First-principles data

formula; space group; functional; remark; result
CaYTi2O6; P21; r²SCAN+U; -; "largest atomic moment 0.62 μB; magnetisation 0.10 T; lead of parallel spins over the best other order 2 meV per magnetic atom"
Ca3 O2; #129; DFT (r2SCAN); the magnetic order is undecided; "largest atomic moment 0.05 μB; magnetisation 0.01 T; size of the spin polarisation at Fermi level 8 %"
Mn3 Ni1 Si4; #4; DFT (r2SCAN); -; "largest atomic moment 2.19 μB; magnetisation 0.00 T; size of the spin polarisation at Fermi level 0.00 %; lead of parallel spins over the best other order -15.5 meV per magnetic atom"
Co2 O5 Sb2; #14; r²SCAN+U+rVV10; -; "largest atomic moment 2.53 μB; magnetisation 0.00 T; lead of parallel spins over the best other order -28 meV per magnetic atom"
Ir2 Ni1 O5; #15; r²SCAN+U; the magnetic order is undecided; "largest atomic moment 1.66 μB; magnetisation 0.26 T; size of the spin polarisation at Fermi level 65 %; lead of parallel spins over the best other order 2 meV per magnetic atom"
O5 V2 Zr1; #63; DFT (r2SCAN); -; "largest atomic moment 1.46 μB; magnetisation 0.00 T; lead of parallel spins over the best other order -11 meV per magnetic atom"
Ni2In2O5; P-1; r²SCAN+U; -; "largest atomic moment 1.67 μB; magnetisation 0.00 T; lead of parallel spins over the best other order -73 meV per magnetic atom"
Co1 Nb1 Pd4; #38; DFT (PBEsol); -; "largest atomic moment 1.26 μB; magnetisation 0.00 T; size of the spin polarisation at Fermi level 0.00 %; lead of parallel spins over the best other order -21 meV per magnetic atom"